crystal; symmetry; system; theory; IP [eV]
trigonal Sb2Te3; P-3m1; ultrathin sheet, 1 layer; optB88-vdW; 5.27
rhombohedral SrLaAsS(11-20) slab; R3m; 6.5 Å film; PBEsol; 3.47
Sn2GeS2Se4; C2/m; sheet, 1 layer; rVV10; 6.06
RbSiH3; P21/m; (001) surface, 13.2 Å film; PBEsol; 4.39
monoclinic Ba2SrAl2As4 (barium strontium aluminum arsenide); C2/m; (0 1 0) facet, 6.2 Å film; PBEsol; 3.30
tetragonal ZrPbO4 (zirconium lead oxide); I41md; (1 1 0) facet, 4.9 Å film; PBEsol; 7.67
orthorhombic SrCa3Ge2 (strontium calcium germanide); Pmc21; (1 1 0) facet, 12.8 Å film; optPBE-vdW; 2.71
tetragonal Ba2MgS2I2(1 0 0) slab; I4/mmm; 12.4 Å film; r²SCAN; 4.54